| Crystal | Space group | Theory | Theoretical widest DOS gap near the Fermi level E_F [eV] | Theoretical E_LUMO − E_HOMO [eV] | measured |
|---|---|---|---|---|---|
| ordered Ga0.5Al0.5As0.625Sb0.375 | #156 | DFT-HSE06 | 0.403 | 0.403 | - |
| B3 BeS | - | DFT-HSE06 | 4.100 | 4.100 | band gap 5.5 eV |
| Zn3Cd2MgSe6 | #8 | RS-DDH | 2.361 | 2.361 | - |
| ordered Sn0.5Si2.5N4 | #6 | GW (G0W0 from r2SCAN) | 4.968 | 4.968 | - |